crystal; space group; theory; result
C9H6Cu3O9; P2_1/m; r²SCAN+rVV10 shifted to the HSE06 gap; "refractive index n (λ → ∞) 1.79; high-frequency relative permittivity 3.22; refractive index at a wavelength of 589 nm 1.83; zero-frequency electronic birefringence Δn(0) 0.337; birefringence value (Δn) at λ = 589 nm 0.368; Abbe number 27"
Ag2Ge3Br8; C2/m; r²SCAN+rVV10; V/N 27.8 Å^3/atom
Ti-Ir-Pd compound Ti4IrPd3; P4/mmm; r2SCAN; "shortest Ti–Ir bond length 2.68 Å; shortest Ti–Pd bond length 2.77 Å"
Ca-Ru-Pt-Sn compound Ca2RuPtSn4; Amm2; r2SCAN; "unscreened Drude plasma energy 3.68 eV; minimum Drude plasma frequency over polarization directions 3.15 eV; ħω of the lowest plasmon 14.57 eV; solar absorptance of an opaque sample 46 %; visible light transmission (VLT) through a 10 nm film 26 %; bandwidth of hyperbolic dispersion 0.00 eV"
Sc4IrIn3; P4/mmm; r2SCAN; "absorption cross section per unit volume of a small sphere in water from 400 to 700 nm 15 μm²/μm³; absorption cross section per unit volume of a small sphere in water from 700 to 1350 nm 6.6 μm²/μm³"
ordered AgIn0.5Ga0.5Se2; I-4; r²SCAN+rVV10; "shortest Ga–Se bond length 2.41 Å; shortest In–Se bond length 2.60 Å; shortest Ag–Se bond length 2.63 Å"
Cs2Rb3AtO6; C2/m; r2SCAN; "calculated direct band gap 1.57 eV; calculated Eg (with SOC) 1.60 eV; calculated minimum vertical band gap in the presence of SOC 1.60 eV"
barium cadmium neptunium oxide (Ba2CdNpO6); P2_1/c; r2SCAN; "energy above the convex hull 0.0 meV/atom; cohesive energy (E_coh) 5.54 eV per atom; crystal density 7.53 g/cm^3; DFT+SOC formation energy -2.918 eV per atom"
PbN2Cl2; C2/m; r²SCAN+rVV10; "mean Bader basin volume V_Bader of Pb 24.4 Å³; mean Bader basin volume V_Bader of N 19.0 Å³; mean Bader basin volume V_Bader of Cl 33.6 Å³"
C14H16N6O4; P2_1; r²SCAN+rVV10; "CB effective mass me* at 13° from the a* direction 9.6 mₑ; me* along b 13 mₑ; me* at 13° from c 15 mₑ"
potassium vanadium oxide (KV6O11); P2_1; r²SCAN+U; calculated energy band gap 0.42 eV
Ba6Si2Bi; Immm; r2SCAN; number of interstitial electrons per formula unit 0.36